DD-PBE0 on HSE06 geometries predicts that a Mg_Zr-Ti_Zr pair in monoclinic ZrO₂ (-1 charge state, S = 1/2, symmetry close to C1) (remark: this charge is never the stable one) has a N↑ − N↓ summed over all Mg atoms of 0.00 electrons, a N↑ − N↓ summed over all O atoms of 1.03 electrons, a N↑ − N↓ summed over all Ti atoms of 0.00 electrons and a N↑ − N↓ summed over all Zr atoms of -0.03 electrons.
HSE06 predicts that Nb on Mg's site in MgO (Fm-3m) (charge +1, spin 1, about D4h symmetry) has a N↑ − N↓ summed over all Mg atoms of 0.06 electrons, a N↑ − N↓ summed over all Nb atoms of 1.50 electrons and a N↑ − N↓ summed over all O atoms of 0.44 electrons.
HSE06 predicts that a Mg_Ti-V_O pair in rutile (TiO₂) (-1 charge state, S = 1/2, symmetry close to C1) has a N↑ − N↓ summed over all Mg atoms of 0.00 electrons, a N↑ − N↓ summed over all O atoms of 0.05 electrons and a N↑ − N↓ summed over all Ti atoms of 0.95 electrons.